Crystal  Symmetry  Case  Method  Result
Ni2CuAl5  Imm2, no. 44  -  rMS-RPBEl  electronic density of states near the Fermi level (within about 0.2 eV) 0.384 states/eV per atom
HfTi4S10  P-3m1, no. 164  -  LDA  electronic density of states near the Fermi level (within about 0.4 eV) 0.243 states/eV per atom
Mo2Cr2C3  C2/m, no. 12  [010] axis strained uniaxially by +1.5%  LDA  electronic density of states near the Fermi level (within about 0.2 eV) 0.710 states/eV per atom
MgGd2FeO6  C2/m  at 6 GPa  PBEsol  atomic volume 10.4 Å3/atom